Crystal; Space group; System; Theory; Remark; Result
reaction CpZrCl3* + AlI3* → CpZrCl2* + AlClI3* on the Al-terminated ZrAl3(110) surface (D0_23 structure); -; -; RPBE//rev-vdW-DF2; "the saddle has no imaginary mode on a rigid slab; the saddle is mainly another motion than the bond's breaking; further bonds break past the saddle"; E_act vs. separately adsorbed reactants 0.65 eV
hexagonal lanthanum sesquioxide; -; Ni on the La site (Ni_La), charge -1, spin 1, about C3v symmetry, nucleus: O with 1 Ni at 2.03 Å and 3 La at 2.41 to 2.48 Å, 2.03 Å from the atom with the most spin, mean of 3 alike; hybrid DFT (HSE06); -; "¹⁷O HFC principal value Aii (lowest in magnitude) -4.66 MHz; ¹⁷O principal hyperfine coupling constant (middle by magnitude) -8.17 MHz; ¹⁷O HFC principal value Aii (greatest in magnitude) -13.2 MHz; core correction A1c to the ¹⁷O Fermi-contact hyperfine coupling 2.77 MHz"
bare CoSi2(111), ending in a Si-Co-Si trilayer; -; "Cl atom (bonded to W; Cl-W 2.36 Å) of intact adsorbed WCl5, coverage 0.91 per nm²"; RPBE ΔSCF on r2SCAN+rVV10 geometries; "not checked against measurements; may be in another magnetic state; at best metastable, as a reacted form is lower; a charge-transfer final state, so the main line may lie higher"; Cl 2p3/2 binding energy shift relative to Cl bonded to H in gas-phase HCl (work function of the adsorbate-free surface added) -5.00 eV
monoclinic hafnium(IV) oxide; -; F–Nb complex (F_i–Nb_Hf), charge +1, spin 1/2, about C1 symmetry, nucleus: Hf with 7 O at 2.06 to 2.27 Å and 1 F at 2.23 Å, 2.2 Å from the atom with the most spin; PBEsol on HSE06 geometries; -; net unpaired spin inside the atomic Voronoi polyhedron -0.001 electrons
amorphous indium zinc oxide with an atomic In:Zn ratio of 5:1; -; "O atom (bonded to 3 In; 2.57 Å from the defect) at an O vacancy holding one H (charge -1; as H on metal; the missing O was bonded to 3 In; nearest metals In at 1.7 Å, In at 2.0 Å, In at 2.3 Å, In at 2.9 Å and Zn at 3.4 Å)"; HSE06 on r2SCAN geometries; "such values missed their lab check; a learned potential made the glass; the structure isn't a minimum in HSE06; it may ionize in a larger cell; metals trap two of the electrons, and in HSE06 such forms are almost never as stable as charge +1"; ¹⁷O quadrupole coupling constant (C_Q) 6.45 MHz
GaF3(01-12) with one added GaF3 unit; -; reaction Ga(HCOO)2* + F* → GaF(HCOO)2(g) at the added Ga atom (originally bonded to 6 F), 2.01 nm² cell; HSE06-D3(BJ)//r2SCAN+rVV10; "not checked against measurements; a state may be metastable"; E_des of the etch product 3.21 eV
the reaction Ti(CH3)2Cp2* + H* → Ti(CH3)2(Cp)* + CpH* on Si-terminated C49-TiSi2(021) (axes a < c < b); -; -; RPBE//rev-vdW-DF2; "the saddle is only one stage's, and another may be higher; the barrier may be far too high, as the path may not begin at the reactant's lowest pose; DFT didn't follow the whole path"; E_act vs. separately adsorbed reactants 2.38 eV
initially bare α-Al2O3(1-102), after replacing 6.6 O per nm² by S; -; reaction O(surface) + 1/2 S2(g) → S(surface) + 1/2 O2(g), in-plane supercell area: 1.22 nm2; r2SCAN+rVV10; "not checked against measurements; a rebuilt layer, which a real surface needn't reach"; average ΔE of reaction over the coverage range from zero to the present coverage 2.44 eV
wurtzite-type AlN with zinc substituted on 25% and germanium on 25% of the cation sites; -; zero pressure, single Al24Zn12Ge12N48 SQS realization, uniform (no nucleation or domain walls) switching through the layered hexagonal structure; DFT (PBEsol); not checked against measurements; "switching barrier Eb 342.2 meV per formula unit; energy offset of the reversed-polarization state from the starting state, without dopant migration 6.9 meV per formula unit; spontaneous polarisation along c, taken as half the switched charge 135.6 μC/cm²"
AlN(0001) with 0.75 ML OH and 0.25 ML H2O on the top-layer Al sites; -; etch step *Al + *OH + HCl(g) + H2O(g) → *Al-Cl + H2O(g) + H2O(g) (HCl turning OH into H2O, with H2O as the proton's relay), lateral cell size: 1.00 nm²; r2SCAN+rVV10; "not checked against measurements; the polar slab has an unscreened field; the surface is metastable, as it has a lower form"; co-adsorption energy of the two reactant molecules (negative if bound) -1.07 eV
solid B3S3Br3 (SMILES BrB1SB(Br)SB(Br)S1); -; molecular solid, space group: P21/c, formula units per primitive cell: 4; r2SCAN-D4//rev-vdW-DF2; "the same calculation in rev-vdW-DF2 missed its lab check on differences between like compounds; melting and decomposition are ignored"; "log10 VP (Pa, 25 °C) 1.6; log10 VP (Pa, 50 °C) 2.7; log10 VP (Pa, 100 °C) 4.3; log10 VP (Pa, 150 °C) 5.5; temperature for a sublimation pressure of 1 Torr 310 K"
dissociation of adsorbed Al(N(CH3)2)2(Cp) into Al(N(CH3)2)(Cp) and N(CH3)2, both adsorbed, on Al-terminated RuAl(100); -; -; harmonic transition-state theory on rev-vdW-DF2; "this method missed its lab check on barriers; an adsorbate's ring lies on the surface, and has nearly left its metal"; "log10(kf/s⁻¹) at 200 °C 4.7; log10(kf/s⁻¹) at 300 °C 6.2; log10(kf/s⁻¹) at 400 °C 7.3"
dimerized Ge(100) (2×1) fully covered by SH/H pairs, one per dimer, with the SH groups in line along one side of the row; -; "Zn atom (in C2H5Zn; bonded to C, and to 2 S of the surface) of the adsorbed product of the step S-H* + ZnEt2 → S-ZnEt* + C2H6, adsorbate coverage of 0.78 per nm²"; HSE06 ΔSCF on r2SCAN+rVV10 geometries; "not checked against measurements; the product may have lower forms"; Zn 2p3/2 core-level shift vs. Zn bonded to 2 C in gas-phase diethylzinc -1.47 eV
amorphous InGaZnO4 (cooled at 3 K/ps); -; "O atom (bonded to 3 In and 1 Ga; 2.75 Å from the defect) at an O vacancy (charge +2; the missing O was bonded to 3 Ga; nearest metals Ga at 1.6 Å, Ga at 2.1 Å, Ga at 2.7 Å, Ga at 2.7 Å and In at 3.2 Å)"; DFT (r2SCAN); "such values missed their lab check; a learned potential made the glass; includes a lasting rearrangement of the glass"; "¹⁷O quadrupole coupling constant (C_Q) 2.91 MHz; η (EFG) 0.21"
IrSi (iridium monosilicide); Pnma, orthorhombic; S at an interstitial site (S_i), in 1 bar H2S + 1 bar H2, provided no compound precipitates; PBEsol on rescaled r2SCAN geometries; not checked against measurements; "common logarithm of the equilibrium S-to-host atom ratio in solid solution at 100 °C -44.2; common logarithm of the equilibrium S-to-host atom ratio in solid solution at 400 °C -26.0; common logarithm of the equilibrium S-to-host atom ratio in solid solution at 800 °C -17.4"
fluorosilicate glass (SiOF) with 7% F (modelled as Si36F8O68); -; reaction Si-O + HBr → Si-Br + H-O of one molecule with one Si-O bond, at one 1.63 Å bond picked for a low product, with the attacked Si bonded to 4 O, and the leaving O to 2 Si at an angle of 128° to the bond; rev-vdW-DF2 on r2SCAN+rVV10 geometries; "barely checked against measurements; the glass is a bond-switching model; probably about 0.2 eV too low, to judge by coupled cluster on molecules; the highest of 2 saddles"; "ETS (vs. free gas + empty glass) 2.45 eV; Ea (from the molecule's lowest state next to the bond) 2.21 eV"
ferroelectric LiNbO3; R3c; Bi on Li's site; DFT (r2SCAN); -; "shortest Bi–O bond length, q = +4 2.07 Å; off-center distance of the Bi dopant, charge state +4 0.05 Å; shortest Bi–O bond length, q = +2 2.25 Å; off-center distance of the Bi dopant, charge state +2 0.33 Å"
MoO2Cl2* + Si* → MoO2Cl* + SiCl* on Mo(321) (5.4 Si/nm² precoverage); -; periodic surface cell of 1.11 square nanometres; harmonic transition-state theory on optB88-vdW//rev-vdW-DF2; "the same calculation in rev-vdW-DF2 missed its lab check on clean surfaces' barriers; it may split as it lands; the barrier may be too low, as DFT didn't follow the whole path; may be too fast, as any rise to the separated fragments isn't counted"; "log10 of the site-normalized forward rate constant in s⁻¹ at unit coverages, 200 °C 2.5; log10 of the site-normalized forward rate constant in s⁻¹ at unit coverages, 300 °C 4.2; log10 of the site-normalized forward rate constant in s⁻¹ at unit coverages, 400 °C 5.5"
SiHMe3 adsorbed on bare rutile TiO2(110); -; adsorbed without dissociation, 0.87/nm²; r2SCAN+rVV10; "not checked against measurements; depends on the slab's thickness; at best metastable, as a reacted form is lower in r2SCAN+rVV10"; electronic adsorption energy ΔE_ads, exothermic negative -0.94 eV
a shorted capacitor of polar (Pca21) Hf0.5Zr0.5O2 (001) between Ti-ended TiN(111) electrodes; -; 8 cation planes thick, ordered alloy, rock-salt TiN strained to fit the film, abrupt single-domain model, polarization counted from cubic fluorite, with Sc in place of all the outermost cations and 1/2 O removed for each outermost cation at its top interface; r2SCAN+rVV10; "not checked against measurements; electrons in the film probably pin an interface's barrier"; change in mean electron barrier of both interfaces on polarization reversal (Pup − P_down) -0.58 eV
Ge_2O≡Ge dangling bond near the Ge(001)/GeO2 interface; -; 0.9 Å into the Ge from interface 1, total charge 0, reaction: among the atoms of Ge-Cl + H2O, a step that breaks Ge-Cl and O-H and forms Ge-O, Ge-Cl, Ge-O and O-H; HISS; "one path at one site in one model; may include a change elsewhere in the stack; not checked against measurements"; energy difference between final and initial states, E_f − Ei 0.02 eV
ordered Ga0.5Al0.5Sb; P-4m2, tetragonal; Co on the Ga site (Co_Ga), alloy with ordered site occupancies; DD-RSH-CAM; "a further charge may be stable; this method missed its lab check"; "highest thermodynamically stable charge state 0.00 e; lowest stable defect charge state -1 e"
γ-InSe in space group R3m with N on 6.25% of its Se sites, N(N) = 1.1×10²¹ cm⁻³; -; bulk layered host, neutral dopant superlattice, site next to 3 In on the +z side of its layer, pristine r2SCAN+rVV10 lattice constants, dopant site symmetry 3m, without spin-orbit coupling; LAK on r2SCAN+rVV10 geometries; "not checked against measurements; another form is close in energy, and other methods may prefer it; its carriers are neither clearly free nor bound"; calculated doped-supercell band gap (filled to empty bands, sampled k-points) 0.052 eV
α-gallium mononitride; -; Be–Be complex (Be_i–Be_Ga), charge +1, Cs symmetry, local vibrational mode: the 3rd highest of 10; DFT (r2SCAN); may lie within the host's longitudinal optical band; "harmonic vibrational frequency 763 cm⁻¹; harmonic vibrational frequency with one ¹⁴N atom 1.59 Å from the defect's Be replaced by ¹⁵N 757 cm⁻¹"